pyrite-type FeTe₂ (001), thickness t = 6.2 Å; DFT (PBEsol); IP 4.63 eV
Cl₅LiSn₂ (P1); DFT (PBEsol); lattice parameter along the a axis 5.487 angstrom; cell parameter along the b axis 6.468 angstrom; cell length c 6.765 angstrom; crystallographic density D_x 3.321 g/cm³; mean nearest-neighbor separation 2.560 angstrom; mean bond length at the Sn site for 6-fold coordination 2.825 angstrom
CoGe₂ (101) (I4/mcm), thickness t = 7.5 Å; PET-OMat-S (machine-learned potential); surface energy per unit area 0.94 J m⁻²
KTlSe3 (Cmc21), (110) surface, 12.0 Å film; TASK; calculated E_g^dir 1.625 eV